Simulation summary

crystal  case  method  remark  quadrupole coupling eQVzz/h of ⁶⁹Ga [MHz]  field-gradient asymmetry η  net spin on the atom (in its Voronoi cell) [electrons]  net s spin on the atom (in its PAW sphere) [electrons]  net p spin on the atom (in its PAW sphere) [electrons]  net d spin on the atom (in its PAW sphere) [electrons]
hexagonal gallium(III) nitride  F–vacancy complex (F_N–Vac_Ga), charge +1, spin 1, about Cs symmetry, nucleus: Ga with 4 N at 1.93 to 1.94 Å, 1.93 Å from the atom with the most spin, mean of 2 alike  DFT-HSE06  the ground state is unsure  6.91  0.57  -0.001  -0.005  -0.009  0.010